r2SCAN gives an O atom (bonded to 2 In and 1 Ga; 3.37 Å from the defect) at interstitial H (charge +1; as a hydroxyl; nearest metals Zn at 2.4 Å, Ga at 2.6 Å, Ga at 2.6 Å, In at 3.1 Å and Zn at 3.2 Å) in a-InGaZnO4 at a low density of 5.53 g/cm³ (remark: not checked against measurements; a learned potential made the glass; without the cell's charged background, about 0.2 eV higher per unit of positive charge; with the core hole its sign may differ) an initial-state ΔBE(O 1s) vs. the O mean in the defect-free film of -0.29 eV and a defect-induced initial-state shift in the O 1s binding energy of the same atom of 0.09 eV.
r2SCAN gives an O atom (bonded to 3 Ga; 2.67 Å from the defect) at an O vacancy holding one H (charge +1; as H on metal; the missing O was bonded to 3 Ga; nearest metals Ga at 2.0 Å, Ga at 2.2 Å, Ga at 2.7 Å, Ga at 3.0 Å and Ga at 3.3 Å) in amorphous In-Ga-O with In:Ga = 1:5 (remark: not checked against measurements; a learned potential made the glass; includes a lasting rearrangement of the glass; without the cell's charged background, about 0.2 eV higher per unit of positive charge; with the core hole its sign may differ) an initial-state ΔBE(O 1s) vs. the O mean in the defect-free film of 0.20 eV and a defect-induced initial-state shift in the O 1s binding energy of the same atom of 0.21 eV.
r2SCAN predicts that an O atom (bonded to 4 In; 3.34 Å from the defect) at an O vacancy (charge +2; the missing O was bonded to 2 In and 1 Ga; nearest metals In at 2.5 Å, In at 2.6 Å, Ga at 2.9 Å, Ga at 3.1 Å and In at 3.5 Å) in amorphous In-Ga-O with In:Ga = 3:1 (remark: not checked against measurements; a learned potential made the glass; without the cell's charged background, about 0.2 eV higher per unit of positive charge; with the core hole its sign may differ) has an initial-state ΔBE(O 1s) vs. the O mean in the defect-free film of 0.36 eV and a defect-induced initial-state shift in the O 1s binding energy of the same atom of 0.19 eV.
r2SCAN predicts that an O atom (bonded to 1 In, 1 Ga and 1 Zn; 3.91 Å from the defect) at an O vacancy holding two H (charge +2; as one H on metal and a hydroxyl; the missing O was bonded to 2 In and 1 Ga; nearest metals Ga at 1.7 Å, In at 2.1 Å, Zn at 3.2 Å, In at 3.3 Å and Zn at 3.4 Å) in amorphous In-Ga-Zn oxide (In:Ga:Zn = 5:1:6) (remark: not checked against measurements; a learned potential made the glass; without the cell's charged background, about 0.2 eV higher per unit of positive charge; with the core hole its sign may differ) has an initial-state ΔBE(O 1s) vs. the O mean in the defect-free film of -0.13 eV and a defect-induced initial-state shift in the O 1s binding energy of the same atom of -0.05 eV.
r2SCAN predicts that an O atom (bonded to 1 In and 3 Zn; 3.64 Å from the defect) at interstitial H (charge +1; as a hydroxyl; nearest metals Zn at 2.6 Å, In at 2.7 Å, Zn at 2.8 Å, In at 2.9 Å and In at 3.2 Å) in amorphous In-Zn oxide (In:Zn = 5:1) (remark: not checked against measurements; a learned potential made the glass; without the cell's charged background, about 0.2 eV higher per unit of positive charge; with the core hole its sign may differ) has an initial-state ΔBE(O 1s) vs. the O mean in the defect-free film of -0.10 eV and a defect-induced initial-state shift in the O 1s binding energy of the same atom of 0.17 eV.
r2SCAN predicts that an O atom (bonded to 2 In and 1 Ga; 3.44 Å from the defect) at an O vacancy (charge 0; the missing O was bonded to 2 In and 2 Zn; nearest metals In at 1.7 Å, Zn at 2.1 Å, In at 2.2 Å, Zn at 2.6 Å and Ga at 3.2 Å) in a-InGaZnO (In:Ga:Zn = 3:1:1) (remark: not checked against measurements; a learned potential made the glass; with the core hole its sign may differ) has an initial-state ΔBE(O 1s) vs. the O mean in the defect-free film of -0.15 eV and a defect-induced initial-state shift in the O 1s binding energy of the same atom of 0.05 eV.
r2SCAN gives an O atom (neighbours In at 2.07 Å (which has 5 O), Zn at 2.08 Å (4 O), In at 2.17 Å (5 O); 2.79 Å from the defect) at an O vacancy holding one H (charge +1; as H on metal; the missing O was bonded to 3 In and 1 Ga; nearest metals Ga at 1.9 Å, In at 2.2 Å, In at 2.4 Å, In at 2.5 Å and Ga at 3.4 Å) in a-InGaZnO (In:Ga:Zn = 2:1:2) (remark: not checked against measurements; a learned potential made the glass; without the cell's charged background, about 0.2 eV higher per unit of positive charge; with the core hole its sign may differ) an initial-state ΔBE(O 1s) vs. the O mean in the defect-free film of -0.17 eV and a defect-induced initial-state shift in the O 1s binding energy of the same atom of 0.47 eV.
r2SCAN predicts that an O atom (bonded to 3 In; 3.03 Å from the defect) at an O vacancy holding one H (charge +1; as H on metal; the missing O was bonded to 3 In; nearest metals In at 1.9 Å, In at 2.0 Å, In at 2.9 Å, In at 3.6 Å and In at 3.7 Å) in a-In2O3 (remark: not checked against measurements; a learned potential made the glass; without the cell's charged background, about 0.2 eV higher per unit of positive charge; with the core hole its sign may differ) has an initial-state ΔBE(O 1s) vs. the O mean in the defect-free film of -0.41 eV and a defect-induced initial-state shift in the O 1s binding energy of the same atom of 0.15 eV.
r2SCAN gives an O atom (neighbours In at 2.11 Å (which has 6 O), In at 2.13 Å (4 O), In at 2.18 Å (6 O), In at 2.26 Å (5 O); 2.7 Å from the defect) at an O vacancy holding two H (charge 0; as two H on metals; the missing O was bonded to 4 In; nearest metals In at 2.1 Å, In at 2.2 Å, In at 2.3 Å, In at 2.3 Å and In at 3.4 Å) in a-InGaZnO (In:Ga:Zn = 10:1:1) (remark: not checked against measurements; a learned potential made the glass; with the core hole its sign may differ) an initial-state ΔBE(O 1s) vs. the O mean in the defect-free film of 0.17 eV and a defect-induced initial-state shift in the O 1s binding energy of the same atom of 0.32 eV.
r2SCAN predicts that an O atom (bonded to 3 In and 1 Ga; 2.99 Å from the defect) at an O vacancy (charge 0; the missing O was bonded to 3 In; nearest metals In at 1.8 Å, In at 1.8 Å, In at 2.1 Å, Ga at 3.6 Å and Zn at 3.7 Å) in amorphous In-Ga-Zn oxide (In:Ga:Zn = 3:1:2) (remark: not checked against measurements; a learned potential made the glass; with the core hole its sign may differ) has an initial-state ΔBE(O 1s) vs. the O mean in the defect-free film of 0.59 eV and a defect-induced initial-state shift in the O 1s binding energy of the same atom of 0.02 eV.
r2SCAN gives an O atom (bonded to 2 In and 2 Zn; 2.43 Å from the defect) at an O vacancy (charge +2; the missing O was bonded to 3 In and 2 Zn; nearest metals Zn at 2.2 Å, In at 2.4 Å, In at 2.4 Å, Zn at 2.4 Å and In at 2.6 Å) in amorphous In-Zn-O with In:Zn = 1:2 (remark: not checked against measurements; a learned potential made the glass; without the cell's charged background, about 0.2 eV higher per unit of positive charge; with the core hole its sign may differ) an initial-state ΔBE(O 1s) vs. the O mean in the defect-free film of -0.11 eV and a defect-induced initial-state shift in the O 1s binding energy of the same atom of 0.51 eV.
r2SCAN gives an O atom (bonded to 3 In and 1 Zn; 3.40 Å from the defect) at interstitial H (charge -1; as a hydroxyl; nearest metals In at 2.6 Å, In at 2.6 Å, Zn at 2.7 Å, In at 2.7 Å and In at 2.9 Å) in amorphous In-Zn-O with In:Zn = 1:1 (remark: not checked against measurements; a learned potential made the glass; it may ionize in a larger cell; metals trap two of the electrons, and in HSE06 such forms are almost never as stable as charge +1; without the cell's charged background, about 0.2 eV higher per unit of positive charge; with the core hole its sign may differ) an initial-state ΔBE(O 1s) vs. the O mean in the defect-free film of -0.06 eV and a defect-induced initial-state shift in the O 1s binding energy of the same atom of 0.00 eV.
r2SCAN gives an O atom (bonded to 1 In and 2 Ga; 2.60 Å from the defect) at interstitial H (charge +1; as a hydroxyl; nearest metals Ga at 2.5 Å, Ga at 2.6 Å, In at 2.7 Å, In at 2.8 Å and In at 2.9 Å) in amorphous In-Ga-O with In:Ga = 2:1 (remark: not checked against measurements; a learned potential made the glass; without the cell's charged background, about 0.2 eV higher per unit of positive charge; with the core hole its sign may differ) an initial-state ΔBE(O 1s) vs. the O mean in the defect-free film of 0.11 eV and a defect-induced initial-state shift in the O 1s binding energy of the same atom of -0.10 eV.
r2SCAN gives an O atom (bonded to 1 In and 2 Ga; 3.53 Å from the defect) at an O vacancy holding two H (charge 0; as two H on metals; the missing O was bonded to 1 Ga and 3 Zn; nearest metals Ga at 1.8 Å, Zn at 2.0 Å, Zn at 2.2 Å, Zn at 2.2 Å and Ga at 3.0 Å) in amorphous In-Ga-Zn oxide (In:Ga:Zn = 1:3:2) (remark: not checked against measurements; a learned potential made the glass; with the core hole its sign may differ) an initial-state ΔBE(O 1s) vs. the O mean in the defect-free film of -0.10 eV and a defect-induced initial-state shift in the O 1s binding energy of the same atom of -0.11 eV.
r2SCAN predicts that an O atom (bonded to 2 In, 1 Ga and 1 Zn; 3.47 Å from the defect) at an O vacancy holding two H (charge +2; as one H on metal and a hydroxyl; the missing O was bonded to 1 In and 3 Zn; nearest metals Zn at 1.7 Å, Zn at 2.2 Å, Zn at 2.2 Å, In at 2.5 Å and Zn at 3.0 Å) in a-InGaZnO (In:Ga:Zn = 2:1:3) (remark: not checked against measurements; a learned potential made the glass; without the cell's charged background, about 0.2 eV higher per unit of positive charge; with the core hole its sign may differ) has an initial-state ΔBE(O 1s) vs. the O mean in the defect-free film of -0.11 eV and a defect-induced initial-state shift in the O 1s binding energy of the same atom of -0.27 eV.
r2SCAN gives an O atom (bonded to 3 In; 1.89 Å from the defect) at an O vacancy (charge +2; the missing O was bonded to 4 In; nearest metals In at 2.0 Å, In at 2.1 Å, In at 2.3 Å, In at 2.6 Å and In at 3.4 Å) in amorphous In-Zn-O with In:Zn = 2:1 (remark: not checked against measurements; a learned potential made the glass; without the cell's charged background, about 0.2 eV higher per unit of positive charge; with the core hole its sign may differ) an initial-state ΔBE(O 1s) vs. the O mean in the defect-free film of 0.25 eV and a defect-induced initial-state shift in the O 1s binding energy of the same atom of 0.45 eV.